First-principles data

PBEsol run on HfPt4In (P21/m), Co substituting for Pt (next to 3 Hf, 1 In and 8 Pt), 1 in 16 finished: density of states N(E) averaged over approximately EF ± 0.4 eV = 0.468 states/eV per atom, spin polarization near the Fermi level = -26.36 %, net spin magnetic moment per cell = 1.368 Bohr magnetons, maximum spin magnetic moment on a single atom = 1.208 Bohr magnetons
LDA run on SrMg2SnSi (strontium magnesium tin silicide) (I4mm, #107) (remark: without LO-TO splitting) finished: top zone-centre optical mode = 324 cm⁻¹
r2SCAN run on BeZn3S4 (I-42m), (100) surface, 13.1 Å film finished: surface energy per unit area = 1.46 J/m2
LDA run on Sr-Ag-Al compound SrAg2Al2 (I4/mmm, #139), (100) facet, 4.3 Å film (remark: doubtful: it includes the strain energy of another functional's geometry) finished: surface energy per unit area = 1.08 J/m2
PBEsol run on Cs2Ni3Te4 (cesium nickel telluride) (Fmmm, #69), (110) facet, 8.5 Å film finished: WF = 3.51 eV
optB88-vdW run on Pd3Se2 (R32), (0001) surface, 7.8 Å film finished: density of states N(E) averaged over approximately EF ± 0.2 eV = 0.960 states/eV per atom
mBEEF run on Mg-Ti-Zn compound MgTiZn2 (Fm-3m, #225), (110) facet, 4.5 Å film finished: WF = 3.93 eV
PBEsol run on In5NP2Sb2 (R3m, #160) finished: density of states N(E) averaged over approximately EF ± 0.2 eV = 0.121 states/eV per atom